First-principles data

compound; functional; W_sep [J/m2]
I4122 CdAs2(110) on I-42d CuBSe2(110); r²SCAN+rVV10; 0.37